compound & space group & case & theory & remark & result & experiment \\
\hline
hexagonal GeSb4Te7 & P-3m1 & Sc substituting for Sb (site 1 of 2), 1 in 12 & sX-LDA & - & calculated widest gap in the density of states around EF 0.590 eV; calculated E_LUMO − E_HOMO 0.590 eV & GeSb4Te7 (amorphous): optical gap = 0.5 eV (film, optical transmission) \\
Ca2Rh2Sb & C2/c & (100) surface, 14.4 Å film & r²SCAN & - & electron work function 3.30 eV & - \\
RbLi2AcBiSb & C2/m & - & r2SCAN+D3(BJ) & doubtful & electron effective mass m* 0.59 mₑ & - \\
tetragonal OSb2Sr4 (100) & No. 107 & 7.4 Å thick film & SCAN+rVV10 & - & electron work function 3.18 eV & - \\
tetragonal TiPd2 intermetallic & No. 139 & Ga incorporated on the Pd sublattice (GaPd), 1/18 substitution & r²SCAN & - & a 3.268 Å; cell parameter along the c axis 8.545 Å; avg. dopant–NN distance (14 neighbors) 2.880 Å; volumetric strain based on volume per atom -0.088 % & - \\
hexagonal titanium niobium gallium carbide (TiNbGaC) & No. 187 & neutral Ti on the Nb site (TiNb), 32 atoms per supercell & r²SCAN & - & near-Fermi-level density of states (DOS, window half-width ≈ 0.4 eV) 0.313 states/eV per atom & - \\
orthorhombic palladium platinum germanide (Pd2PtGe2) & No. 36 & (100) facet, 3.8 Å thick film & r²SCAN & - & near-Fermi-level density of states (DOS, window half-width ≈ 0.2 eV) 0.612 states/eV per atom & - \\
tetragonal iron disilicide & - & - & optB88-vdW & - & near-Fermi-level density of states (DOS, window half-width ≈ 0.4 eV) 0.455 states/eV per atom & - \\
tetragonal lanthanum tin selenide (LaSnSe) & No. 129 & - & HSEsol & - & near-Fermi-level density of states (DOS, window half-width ≈ 0.4 eV) 0.358 states/eV per atom & - \\
cubic YAg2Al intermetallic & No. 225 & (110) facet, 11.9 Å thick film & r²SCAN & - & surface formation energy 1.19 J/m2 & - \\
Ga2SiSe & I-42d & - & r2SCAN+rVV10 & - & ΔEf -0.30 eV/atom & - \\
ZrIrSi & - & (100) film, about 13 Å thick, with Sn for the outermost Si & GGA-PBEsol & - & avg. NN distance rNN 2.533 Å; thickness d from the bottommost to the topmost atom 13.64 Å; substituent–host nearest-neighbor distance in the film 2.603 Å & - \\
orthorhombic AgAl3 intermetallic & No. 59 & (010) facet, 8.0 Å thick film & optB88-vdW & - & electron work function 4.27 eV & - \\
hexagonal AuZn5 intermetallic & No. 189 & (10-10) facet, 4.1 Å thick film & vdW-DF-C09 & - & near-Fermi-level density of states (DOS, window half-width ≈ 0.2 eV) 0.374 states/eV per atom & - \\
tetragonal Ti5Co4Cu intermetallic & No. 123 & - & r2SCAN+rVV10 & - & near-Fermi-level density of states (DOS, window half-width ≈ 0.2 eV) 0.646 states/eV per atom; near-EF spin polarization 42.38 %; maximum local spin moment 1.433 μB & - \\
hexagonal titanium aluminum carbide (Ti4AlC3) & No. 194 & - & r2SCAN+rVV10 & - & near-Fermi-level density of states (DOS, window half-width ≈ 0.4 eV) 0.264 states/eV per atom & - \\
tetragonal strontium yttrium telluride (Sr4YTe5) & No. 87 & - & GGA-PBEsol & - & V/N 33.9 Å^3/atom & - \\
orthorhombic LaIrAl intermetallic & No. 62 & - & PET-OMAD-S (machine-learned potential) & without LO-TO splitting & highest phonon wavenumber at q = 0 (without LO–TO splitting) 272 cm^-1 & - \\
monoclinic Ag2CuSn intermetallic & No. 6 & - & PET-MAD-S 1.6 (machine-learned potential) & - & ΔEf 0.08 eV/atom & - \\
tetragonal uranium cobalt arsenide (UCoAs2) & No. 129 & neutral N in an interstitial position (N(i)), 32-atom cell, μi = μi(pure element) & MACE-MPA-0 (machine-learned potential) & - & E_form 0.62 eV & - \\
tetragonal GeHfTe (100) & No. 129 & 7.7 Å thick film & r²SCAN & - & near-Fermi-level density of states (DOS, window half-width ≈ 0.2 eV) 0.190 states/eV per atom & - \\
tetragonal titanium telluride (Ti5Te4) & No. 87 & - & GGA-PBEsol & - & near-Fermi-level density of states (DOS, window half-width ≈ 0.4 eV) 0.822 states/eV per atom & - \\
tetragonal RuRh2NiAl4 intermetallic & No. 99 & (110) facet, 6.3 Å thick film & GGA-PBEsol & - & near-Fermi-level density of states (DOS, window half-width ≈ 0.2 eV) 0.474 states/eV per atom & - \\
orthorhombic barium silver zinc antimonide (Ba2AgZn3Sb4) & No. 21 & Pb incorporated on the Sb sublattice (PbSb) (site 1 of 3), 1/12 substitution & r²SCAN & - & substitution energy E_sub 0.32 eV & - \\
FrCsTeCl6 & F-43m & - & GGA-PBEsol & - & V/N 32.0 Å^3/atom & - \\
rhombohedral zirconium titanium chromium nitride (Zr2Ti2CrN5) & No. 160 & neutral Ti vacancy (VTi) (site 1 of 2), 40 atoms per supercell & r2SCAN+rVV10 & - & near-Fermi-level density of states (DOS, window half-width ≈ 0.4 eV) 0.292 states/eV per atom; near-EF spin polarization -5.66 %; total magnetic moment per cell 10.38 μB; maximum local spin moment 2.479 μB & - \\
monoclinic zirconium titanium niobium nitride (ZrTi4NbN6) & No. 10 & neutral Nb on the Ti site (NbTi) (site 1 of 2), 24-atom cell, μi = μi(pure element) & GGA-PBEsol & - & E_form 1.31 eV & - \\
ScZrSnC & P-6m2 & - & r²SCAN & - & V/N 18.1 Å^3/atom & - \\
tetragonal rubidium monouranate (Rb2UO4) & No. 139 & (100) facet, 4.3 Å thick film & PET-OMat-S (machine-learned potential) & - & surface formation energy 0.45 J/m2 & - \\
tetragonal Mn3Co intermetallic & No. 123 & (110) facet, 7.9 Å thick film & r²SCAN & - & near-Fermi-level density of states (DOS, window half-width ≈ 0.2 eV) 0.602 states/eV per atom; near-EF spin polarization -56.84 %; maximum local spin moment 4.183 μB & - \\
tetragonal Mg2Y3 intermetallic & No. 123 & (110) facet, 10.4 Å thick film & GGA-PBEsol & - & near-Fermi-level density of states (DOS, window half-width ≈ 0.2 eV) 1.355 states/eV per atom & - \\
trigonal LaY2Ga6 intermetallic & No. 162 & neutral Ga vacancy (VGa), 27 atoms per supercell & GGA-PBEsol & - & near-Fermi-level density of states (DOS, window half-width ≈ 0.4 eV) 0.579 states/eV per atom & - \\